Calculated properties

Calculations on the Cu-Cu pair (Cu on Al's site) in Al (space group Fm-3m) (108-site supercell) with PBEsol on rescaled r²SCAN geometries (remark: not checked against measurements; may not be converged with the k-mesh; only an order of magnitude, with no vibrational entropy) yield an equilibrium log₁₀[c_pair/(c1 c2)] in dilute solution at 100 °C (c1 and c2 for unpaired atoms, all concentrations per host atom) of 1.5 and an equilibrium log₁₀[c_pair/(c1 c2)] in dilute solution at 400 °C (c1 and c2 for unpaired atoms, all concentrations per host atom) of 1.2.
With PBEsol on rescaled r²SCAN geometries, we obtain for the Al-H pair (Al on Mo's site and interstitial H) in Mo (space group Im-3m) (108-site supercell) (remark: not checked against measurements; only an order of magnitude, with no vibrational entropy) an equilibrium log₁₀[c_pair/(c1 c2)] in dilute solution at 100 °C (c1 and c2 for unpaired atoms, all concentrations per host atom) of 2.2 and an equilibrium log₁₀[c_pair/(c1 c2)] in dilute solution at 400 °C (c1 and c2 for unpaired atoms, all concentrations per host atom) of 1.7.
Calculations on the Cu-Cu pair (Cu on Ru's site) in Ru (space group P63/mmc) (96-site supercell) with r²SCAN (remark: not checked against measurements; only an order of magnitude, with no vibrational entropy) yield an equilibrium log₁₀[c_pair/(c1 c2)] in dilute solution at 100 °C (c1 and c2 for unpaired atoms, all concentrations per host atom) of 3.7 and an equilibrium log₁₀[c_pair/(c1 c2)] in dilute solution at 400 °C (c1 and c2 for unpaired atoms, all concentrations per host atom) of 2.4.
Calculations on the defect pair of interstitial oxygen and off-center fluorine substituting for rhodium in elemental rhodium (space group #225) (supercell, N_sites = 108) with PBEsol on rescaled r²SCAN geometries (remark: not checked against measurements; may include binding to the vacancy beside F; the interaction reaches far, so further shells and periodic images may matter; only an order of magnitude, with no vibrational entropy) yield an equilibrium log₁₀[c_pair/(c1 c2)] in dilute solution at 100 °C (c1 and c2 for unpaired atoms, all concentrations per host atom) of 17.9 and an equilibrium log₁₀[c_pair/(c1 c2)] in dilute solution at 400 °C (c1 and c2 for unpaired atoms, all concentrations per host atom) of 9.8.